Simulation summary

1. wurtzite GaN (P63mc), B on Ga's site next to interstitial F, charge 0, C1 but nearly Cs symmetry: HSE06 at r2SCAN's lattice bond length B-F (at the defect) 1.376 Å